Relaxed structures from a DFT study of interstitial Na at the Te core of the Frank partial of interstitial type in CdTe (F-43m)

They can include metastable forms and reference structures, such as a clean host or a free molecule. Learned potentials proposed many of the starting structures, and made any amorphous part.

The defect in the dipole's cell (Cd312NaTe312, net moment 1 μB), relaxed in r2SCAN:
625
Lattice="24.1519 -24.6526 0.0031 23.9229 24.6526 -0.1369 0 0 18.5481" pbc="T T T"
Cd 33.397 -11.331 -0.054
Cd 41.656 2.274 -0.102
Te 33.543 3.312 -0.06
Cd 35.858 5.037 -0.053
Te 28.047 7.083 -0.081
Te 19.872 7.154 -0.056
Cd 22.596 8.016 -0.066
Cd 30.723 8.094 -0.102
Cd 38.493 9.263 -0.135
Te 22.676 10.868 -0.086
Te 30.763 10.969 -0.115
Cd 25.369 11.788 -0.098
Cd 17.393 12.183 -0.066
Cd 28.074 15.614 -0.122
Cd 30.614 -14.752 -0.037
Te 14.693 -12.546 0.009
Te 30.627 -11.936 -0.04
Te 22.636 -11.824 -0.025
Cd 17.251 -11.262 -0.002
Cd 25.306 -10.85 -0.034
Te 9.495 -9.505 0.004
Te 33.352 -8.481 -0.039
Te 17.355 -8.41 0.01
Cd 12.051 -8.22 0.029
Te 25.336 -8.01 -0.029
Cd 36.131 -7.941 -0.014
Cd 19.932 -7.161 -0.014
Cd 28.04 -7.107 -0.033
Te 12.189 -5.378 0.05
Cd 6.752 -5.128 0.024
Te 36.077 -5.063 0.027
Te 19.949 -4.297 -0.005
Te 28.094 -4.257 -0.026
Cd 30.836 -3.426 -0.02
Cd 22.63 -3.303 -0.02
Te 6.72 -2.301 0.038
Cd 4.053 -1.386 0.009
Te 30.849 -0.541 0.011
Te 22.597 -0.446 -0.025
Cd 33.577 0.35 -0.009
Cd 17.049 0.425 -0.04
Cd 25.323 0.46 -0.02
Te 25.303 3.312 -0.049
Te 17.002 3.387 -0.029
Cd 28.028 4.226 -0.049
Cd 19.75 4.274 -0.042
Te 11.851 8.432 -0.024
Cd 14.682 8.77 -0.018
Te 14.612 11.637 -0.035
Cd 11.912 5.636 0.191
Na 11.428 0.344 0.324
Cd 37.738 1.98 1.09
Cd 40.496 -1.374 2.01
Te 43.118 -2.339 2.116
Cd 45.507 2.393 2.126
Te 40.235 -5.8 2.186
Cd 42.986 -5.145 2.172
Te 40.351 1.41 2.208
Te 12.848 3.983 2.205
Te 37.402 4.513 2.244
Cd 39.966 5.755 2.155
Te 23.971 7.077 2.247
Te 32.106 7.173 2.215
Cd 26.675 8.011 2.237
Cd 34.564 8.667 2.164
Te 26.732 10.861 2.217
Te 18.629 11.069 2.249
Te 34.691 11.514 2.186
Cd 21.358 11.859 2.232
Cd 29.397 11.877 2.205
Te 21.399 14.697 2.206
Te 29.453 14.733 2.194
Cd 24.09 15.594 2.198
Cd 32.038 15.935 2.197
Cd 16.08 16.038 2.22
Te 24.094 18.428 2.174
Cd 26.745 19.401 2.181
Cd 24.12 23.226 2.153
Te 24.219 -23.257 2.264
Te 21.399 -19.444 2.294
Cd 24.021 -18.421 2.286
Te 16.018 -16.081 2.313
Te 31.931 -15.716 2.268
Te 23.968 -15.596 2.289
Cd 18.611 -14.912 2.3
Cd 26.628 -14.637 2.277
Te 34.687 -12.344 2.276
Te 18.66 -12.077 2.306
Cd 13.297 -11.786 2.332
Te 26.634 -11.807 2.285
Cd 21.268 -10.927 2.295
Cd 29.335 -10.931 2.282
Te 37.422 -9.037 2.299
Te 21.308 -8.078 2.299
Te 29.358 -8.095 2.286
Cd 15.935 -7.534 2.291
Cd 32.11 -7.357 2.28
Cd 23.979 -7.081 2.292
Te 8.202 -5.881 2.324
Te 15.972 -4.661 2.268
Te 32.133 -4.49 2.297
Te 24.018 -4.231 2.291
Cd 18.54 -3.375 2.305
Cd 26.727 -3.315 2.294
Te 2.835 -2.413 2.323
Cd 8.083 -1.387 2.308
Cd 13.933 -1.221 2.312
Te 18.463 -0.487 2.292
Te 26.737 -0.462 2.294
Cd 29.465 0.433 2.325
Cd 21.182 0.482 2.286
Te 8.022 1.449 2.263
Cd 5.309 2.374 2.288
Te 21.158 3.342 2.277
Te 29.433 3.297 2.271
Cd 23.899 4.225 2.272
Cd 32.134 4.271 2.253
Cd 15.624 4.563 2.266
Te 5.08 5.195 2.265
Cd 7.714 6.139 2.28
Te 15.817 7.486 2.284
Cd 18.57 8.207 2.266
Cd 10.562 9.484 2.297
Cd 13.342 12.751 2.291
Te 13.437 -8.944 2.36
Cd 10.786 -4.666 2.376
Cd 34.917 -3.819 2.362
Te 34.883 -0.882 2.353
Te 10.93 -1.805 2.523
Cd 37.063 0.024 4.001
Te 39.047 -2.044 4.336
Cd 44.388 -1.414 4.445
Cd 11.86 5.477 4.416
Cd 38.907 -4.83 4.504
Te 3.945 1.416 4.546
Te 44.299 1.394 4.456
Te 41.396 5.072 4.483
Te 35.966 7.901 4.482
Cd 30.725 8.093 4.534
Te 11.841 8.344 4.545
Cd 38.497 9.25 4.496
Te 22.683 10.868 4.544
Te 30.764 10.967 4.523
Cd 25.375 11.791 4.533
Cd 33.298 12.298 4.508
Te 25.42 14.635 4.513
Te 17.368 15.009 4.539
Cd 28.082 15.621 4.511
Cd 20.111 15.708 4.522
Te 20.123 18.528 4.491
Te 28.084 18.461 4.492
Cd 22.804 19.414 4.494
Te 22.864 22.244 4.47
Cd 25.459 -22.231 4.563
Te 25.311 -19.407 4.597
Cd 20.083 -18.525 4.618
Cd 27.953 -18.442 4.584
Te 20.013 -15.713 4.62
Te 27.932 -15.622 4.588
Cd 30.619 -14.76 4.587
Cd 22.641 -14.654 4.61
Te 14.706 -12.56 4.637
Te 30.629 -11.94 4.596
Te 22.634 -11.821 4.616
Cd 33.393 -11.308 4.599
Cd 17.25 -11.246 4.61
Cd 25.306 -10.851 4.607
Te 33.352 -8.464 4.602
Te 17.339 -8.394 4.599
Te 25.337 -8.009 4.612
Cd 36.134 -7.934 4.622
Cd 19.926 -7.172 4.614
Cd 28.041 -7.106 4.608
Cd 6.774 -5.119 4.636
Te 19.956 -4.308 4.598
Te 28.093 -4.256 4.614
Cd 30.836 -3.429 4.616
Cd 22.633 -3.303 4.603
Te 6.809 -2.292 4.636
Cd 4.132 -1.401 4.62
Te 30.847 -0.542 4.65
Te 22.611 -0.447 4.592
Cd 33.574 0.351 4.631
Cd 25.334 0.46 4.607
Cd 41.644 2.273 4.557
Te 25.31 3.312 4.59
Te 33.543 3.313 4.575
Te 16.978 3.385 4.582
Cd 28.033 4.227 4.589
Cd 19.725 4.272 4.59
Cd 35.855 5.045 4.582
Te 9.021 5.197 4.569
Te 28.049 7.083 4.556
Te 19.88 7.152 4.578
Cd 22.601 8.014 4.563
Cd 14.649 8.738 4.613
Te 14.6 11.616 4.6
Cd 17.377 12.175 4.563
Te 9.501 -9.514 4.654
Cd 12.032 -8.174 4.679
Te 12.138 -5.339 4.747
Te 36.08 -5.056 4.665
Cd 14.691 -4.004 4.719
Cd 17.133 0.453 4.657
Cd 9.05 2.412 4.737
Te 14.642 -1.129 4.907
Cd 11.575 -1.026 5.154
Te 11.756 1.775 5.215
Cd 37.722 1.988 5.674
Cd 40.484 -1.373 6.654
Te 40.228 -5.799 6.822
Cd 42.978 -5.144 6.81
Te 43.105 -2.338 6.76
Cd 45.546 2.389 6.767
Cd 39.954 5.759 6.794
Cd 34.564 8.657 6.805
Cd 10.561 9.425 6.848
Te 34.69 11.501 6.825
Cd 29.391 11.866 6.842
Te 21.421 14.727 6.84
Te 29.435 14.717 6.832
Cd 24.113 15.61 6.833
Cd 32.016 15.913 6.836
Te 24.115 18.441 6.809
Cd 26.77 19.412 6.815
Cd 24.146 23.241 6.772
Te 24.264 -23.24 6.908
Te 21.404 -19.448 6.932
Te 29.224 -19.392 6.91
Cd 24.023 -18.42 6.915
Te 31.925 -15.723 6.899
Te 23.976 -15.595 6.925
Cd 18.603 -14.898 6.931
Cd 26.64 -14.644 6.916
Te 34.689 -12.379 6.895
Te 18.645 -12.062 6.934
Te 26.638 -11.811 6.923
Cd 21.259 -10.924 6.934
Cd 29.339 -10.935 6.917
Te 37.418 -9.037 6.933
Te 21.298 -8.073 6.935
Te 29.363 -8.097 6.925
Cd 32.112 -7.348 6.924
Cd 23.971 -7.077 6.927
Te 32.14 -4.481 6.936
Te 24.006 -4.226 6.928
Cd 18.61 -3.378 6.931
Cd 26.717 -3.314 6.931
Te 2.86 -2.404 6.927
Te 18.562 -0.501 6.941
Te 26.729 -0.46 6.934
Cd 21.245 0.49 6.923
Te 7.633 1.391 6.889
Te 40.314 1.409 6.851
Cd 5.049 2.456 6.912
Te 21.162 3.348 6.905
Te 29.434 3.295 6.91
Cd 23.898 4.232 6.905
Cd 32.135 4.268 6.891
Te 37.396 4.504 6.877
Cd 15.84 4.612 6.947
Te 13.03 4.848 6.936
Cd 7.755 6.128 6.904
Te 23.97 7.082 6.884
Te 32.105 7.17 6.854
Te 15.915 7.58 6.913
Cd 26.673 8.009 6.874
Cd 18.648 8.286 6.899
Te 26.726 10.858 6.854
Te 18.672 11.135 6.881
Cd 21.402 11.893 6.864
Cd 13.337 12.751 6.918
Cd 16.076 16.037 6.855
Te 16.012 -16.076 6.955
Cd 13.299 -11.814 6.956
Te 13.445 -8.98 6.974
Cd 15.98 -7.659 6.965
Te 8.138 -5.917 6.971
Te 16.123 -4.809 6.983
Cd 34.923 -3.804 6.999
Cd 8.09 -1.403 6.992
Te 34.905 -0.865 6.988
Cd 29.459 0.43 6.963
Cd 10.664 -4.608 7.068
Te 10.741 -1.878 7.601
Te 11.946 1.902 7.975
Cd 37.066 0.035 8.675
Te 14.565 -0.958 8.875
Cd 9.3 2.431 8.877
Te 39.043 -2.046 8.982
Cd 38.906 -4.832 9.144
Cd 44.402 -1.414 9.076
Te 44.298 1.394 9.08
Te 41.397 5.075 9.115
Te 35.967 7.893 9.122
Cd 38.493 9.255 9.14
Cd 33.299 12.296 9.146
Te 20.133 18.544 9.125
Te 28.072 18.455 9.141
Cd 22.815 19.426 9.123
Te 22.883 22.253 9.091
Te 25.3 -19.396 9.24
Cd 20.083 -18.517 9.249
Cd 27.941 -18.43 9.23
Te 27.941 -15.611 9.238
Cd 30.637 -14.764 9.227
Cd 22.64 -14.656 9.243
Te 30.633 -11.944 9.234
Te 22.634 -11.822 9.249
Cd 33.402 -11.331 9.215
Cd 25.306 -10.851 9.24
Te 33.354 -8.479 9.235
Te 25.334 -8.009 9.245
Cd 28.038 -7.106 9.241
Te 28.092 -4.256 9.248
Cd 14.674 -3.796 9.191
Cd 41.644 2.276 9.176
Te 25.309 3.314 9.225
Te 33.542 3.311 9.215
Te 17.019 3.35 9.245
Cd 28.032 4.227 9.225
Cd 19.738 4.271 9.226
Cd 35.858 5.034 9.221
Te 9.072 5.214 9.197
Te 28.048 7.084 9.194
Te 19.891 7.154 9.215
Cd 22.608 8.017 9.207
Cd 30.724 8.093 9.173
Te 11.852 8.604 9.243
Cd 14.694 8.793 9.209
Te 22.686 10.871 9.186
Te 30.765 10.966 9.161
Te 14.639 11.671 9.231
Cd 25.377 11.791 9.175
Cd 17.415 12.21 9.201
Te 25.417 14.634 9.155
Te 17.386 15.04 9.176
Cd 28.078 15.618 9.152
Cd 20.132 15.726 9.159
Cd 25.437 -22.219 9.262
Te 20.008 -15.705 9.251
Te 14.693 -12.556 9.285
Cd 17.257 -11.288 9.273
Te 9.51 -9.519 9.282
Te 17.37 -8.441 9.287
Cd 12.062 -8.213 9.303
Cd 36.132 -7.934 9.257
Cd 19.934 -7.164 9.26
Te 12.236 -5.394 9.306
Cd 6.758 -5.114 9.297
Te 36.079 -5.056 9.3
Te 19.961 -4.302 9.27
Cd 30.835 -3.428 9.254
Cd 22.636 -3.303 9.255
Te 6.708 -2.298 9.298
Cd 4.055 -1.392 9.272
Te 30.848 -0.542 9.286
Te 22.615 -0.447 9.255
Cd 17.055 0.346 9.255
Cd 33.576 0.349 9.264
Cd 25.335 0.462 9.256
Te 3.91 1.424 9.255
Cd 11.859 5.824 9.324
Cd 37.735 1.981 10.365
Cd 40.496 -1.371 11.288
Te 8.049 1.562 11.342
Cd 42.988 -5.139 11.448
Te 43.119 -2.333 11.395
Cd 13.678 -1.057 11.415
Cd 45.491 2.399 11.413
Te 12.876 4.204 11.355
Cd 39.964 5.755 11.433
Cd 34.564 8.662 11.441
Te 24.096 18.433 11.448
Cd 24.115 23.231 11.427
Te 31.935 -15.743 11.541
Cd 29.338 -10.93 11.549
Te 40.237 -5.792 11.461
Te 16.017 -4.714 11.541
Cd 8.064 -1.229 11.51
Te 40.346 1.412 11.49
Cd 5.357 2.407 11.461
Te 21.167 3.344 11.544
Te 29.434 3.297 11.547
Cd 23.904 4.228 11.545
Cd 32.134 4.27 11.529
Te 37.4 4.514 11.521
Cd 15.659 4.625 11.478
Te 5.068 5.219 11.535
Cd 7.725 6.097 11.494
Te 23.976 7.08 11.526
Te 32.105 7.172 11.492
Te 15.852 7.544 11.53
Cd 26.678 8.013 11.514
Cd 18.603 8.238 11.523
Te 26.734 10.863 11.493
Te 18.651 11.097 11.518
Te 34.691 11.507 11.466
Cd 21.379 11.873 11.503
Cd 29.399 11.878 11.479
Cd 13.345 12.765 11.544
Te 21.409 14.71 11.479
Te 29.454 14.732 11.467
Cd 24.099 15.601 11.471
Cd 32.04 15.932 11.462
Cd 16.084 16.047 11.494
Cd 26.746 19.406 11.452
Te 24.2 -23.252 11.56
Te 21.396 -19.439 11.57
Cd 24.02 -18.418 11.561
Te 16.017 -16.081 11.592
Te 23.969 -15.592 11.564
Cd 18.612 -14.914 11.58
Cd 26.63 -14.636 11.552
Te 34.687 -12.314 11.566
Te 18.659 -12.079 11.592
Cd 13.297 -11.794 11.609
Te 26.636 -11.805 11.56
Cd 21.267 -10.927 11.571
Te 13.441 -8.956 11.637
Te 37.426 -9.023 11.57
Te 21.306 -8.078 11.578
Te 29.359 -8.095 11.559
Cd 15.949 -7.57 11.568
Cd 32.112 -7.361 11.555
Cd 23.978 -7.081 11.568
Te 8.218 -5.891 11.584
Cd 10.799 -4.655 11.603
Te 32.134 -4.492 11.572
Te 24.018 -4.23 11.571
Cd 34.916 -3.818 11.637
Cd 18.554 -3.385 11.585
Cd 26.726 -3.315 11.57
Te 2.825 -2.412 11.592
Te 34.884 -0.88 11.628
Te 18.496 -0.5 11.585
Te 26.738 -0.461 11.575
Cd 29.466 0.433 11.601
Cd 21.199 0.484 11.565
Cd 10.544 9.517 11.583
Te 10.866 -1.822 11.665
Cd 37.063 0.023 13.279
Cd 11.798 5.582 13.519
Te 39.047 -2.044 13.613
Cd 44.391 -1.414 13.725
Te 44.296 1.394 13.745
Te 22.868 22.246 13.749
Cd 25.498 -22.233 13.832
Cd 30.616 -14.755 13.833
Cd 38.906 -4.83 13.78
Te 6.813 -2.256 13.839
Te 3.991 1.429 13.756
Cd 41.641 2.273 13.84
Cd 9.033 2.433 13.827
Te 16.975 3.396 13.817
Cd 19.731 4.27 13.848
Te 41.397 5.072 13.76
Te 28.049 7.084 13.834
Te 19.877 7.153 13.846
Te 35.966 7.901 13.76
Cd 22.601 8.017 13.839
Cd 30.725 8.095 13.811
Te 11.863 8.392 13.848
Cd 14.682 8.78 13.835
Cd 38.497 9.253 13.775
Te 22.686 10.871 13.822
Te 30.765 10.97 13.799
Cd 25.378 11.796 13.809
Cd 17.39 12.186 13.83
Cd 33.299 12.303 13.784
Te 25.426 14.64 13.788
Te 17.373 15.018 13.813
Cd 28.086 15.631 13.781
Cd 20.118 15.714 13.796
Te 20.126 18.533 13.766
Te 28.096 18.473 13.762
Cd 22.807 19.417 13.769
Te 25.312 -19.409 13.872
Cd 20.085 -18.525 13.898
Cd 27.953 -18.444 13.857
Te 20.013 -15.713 13.9
Te 27.933 -15.623 13.868
Cd 22.641 -14.654 13.886
Te 14.706 -12.557 13.919
Te 30.629 -11.937 13.869
Te 22.635 -11.821 13.892
Cd 33.393 -11.307 13.893
Cd 17.251 -11.244 13.898
Cd 25.306 -10.851 13.881
Te 9.503 -9.507 13.925
Te 33.352 -8.463 13.884
Te 17.34 -8.393 13.896
Cd 12.034 -8.162 13.944
Te 25.337 -8.01 13.887
Cd 36.134 -7.935 13.896
Cd 19.927 -7.172 13.895
Cd 28.041 -7.106 13.881
Cd 6.783 -5.088 13.866
Te 36.08 -5.057 13.94
Te 19.957 -4.308 13.892
Te 28.094 -4.256 13.89
Cd 14.695 -3.961 13.918
Cd 30.837 -3.429 13.89
Cd 22.633 -3.303 13.885
Cd 4.126 -1.389 13.877
Te 30.848 -0.543 13.926
Te 22.607 -0.447 13.881
Cd 17.086 0.444 13.896
Cd 33.574 0.351 13.907
Cd 25.331 0.46 13.888
Te 11.754 1.7 13.86
Te 25.309 3.312 13.867
Te 33.543 3.314 13.851
Cd 28.033 4.227 13.864
Cd 35.854 5.046 13.859
Te 9.005 5.218 13.851
Te 14.609 11.645 13.866
Te 12.146 -5.325 13.997
Te 14.591 -1.108 14.008
Cd 11.534 -1.113 14.274
Cd 37.718 1.988 14.952
Cd 40.484 -1.375 15.931
Te 43.105 -2.343 16.037
Cd 45.576 2.384 16.041
Cd 24.158 23.238 16.048
Te 40.226 -5.805 16.098
Cd 42.976 -5.149 16.086
Te 7.743 1.377 16.081
Te 40.309 1.406 16.131
Cd 5.103 2.403 16.124
Cd 39.956 5.76 16.07
Cd 7.703 6.182 16.142
Te 32.106 7.172 16.129
Cd 26.669 8.01 16.149
Cd 34.564 8.664 16.081
Te 26.725 10.86 16.13
Te 34.691 11.51 16.102
Cd 21.39 11.885 16.139
Cd 29.391 11.872 16.116
Te 21.417 14.72 16.115
Te 29.437 14.726 16.105
Cd 24.11 15.608 16.106
Cd 32.015 15.933 16.097
Cd 16.074 16.031 16.131
Te 24.121 18.44 16.082
Cd 26.775 19.417 16.081
Te 24.299 -23.242 16.179
Te 21.412 -19.454 16.207
Cd 24.029 -18.425 16.192
Te 16.013 -16.075 16.232
Te 31.915 -15.687 16.174
Te 23.976 -15.599 16.2
Cd 18.603 -14.895 16.211
Cd 26.637 -14.645 16.191
Te 34.693 -12.401 16.187
Te 18.646 -12.059 16.219
Cd 13.299 -11.797 16.231
Te 26.636 -11.813 16.197
Cd 21.261 -10.924 16.21
Cd 29.334 -10.934 16.188
Te 13.442 -8.957 16.249
Te 37.416 -9.045 16.209
Te 21.301 -8.074 16.214
Te 29.362 -8.096 16.198
Cd 15.967 -7.608 16.239
Cd 32.111 -7.344 16.201
Cd 23.973 -7.077 16.203
Te 8.126 -5.886 16.227
Te 16.076 -4.747 16.243
Te 32.14 -4.479 16.211
Te 24.007 -4.227 16.207
Cd 18.595 -3.37 16.211
Cd 26.719 -3.315 16.206
Te 2.881 -2.395 16.201
Cd 8.017 -1.465 16.237
Te 18.507 -0.489 16.207
Te 26.729 -0.461 16.212
Cd 29.458 0.431 16.238
Cd 21.21 0.487 16.197
Te 21.15 3.347 16.176
Te 29.434 3.295 16.185
Cd 23.891 4.229 16.179
Cd 32.134 4.27 16.166
Te 37.398 4.505 16.153
Cd 15.961 4.671 16.175
Te 13.054 4.811 16.171
Te 5.068 5.223 16.183
Te 23.964 7.08 16.162
Te 15.878 7.598 16.18
Cd 18.646 8.272 16.166
Cd 10.559 9.404 16.171
Te 18.656 11.12 16.155
Cd 13.337 12.745 16.194
Cd 10.682 -4.661 16.323
Cd 34.924 -3.806 16.275
Te 34.905 -0.867 16.263
Te 12.65 2.079 16.411
Te 10.713 -1.863 16.758
Cd 37.065 0.034 17.95
Te 14.488 -0.887 18.243
Te 39.039 -2.051 18.256
Cd 44.409 -1.42 18.349
Te 44.309 1.389 18.345
Cd 38.904 -4.836 18.42
Cd 14.603 -3.801 18.446
Cd 8.463 2.669 18.364
Te 41.402 5.072 18.388
Te 35.969 7.897 18.396
Cd 33.295 12.306 18.418
Te 25.413 14.632 18.43
Cd 20.119 15.712 18.434
Te 20.131 18.531 18.399
Te 28.067 18.454 18.413
Cd 22.813 19.418 18.395
Te 22.89 22.246 18.363
Cd 25.491 -22.23 18.526
Te 25.306 -19.408 18.516
Cd 20.088 -18.522 18.522
Cd 27.946 -18.448 18.511
Te 20.011 -15.71 18.524
Te 27.934 -15.628 18.512
Cd 22.64 -14.658 18.517
Te 3.987 1.435 18.52
Te 9.068 5.308 18.467
Te 17.374 15.015 18.451
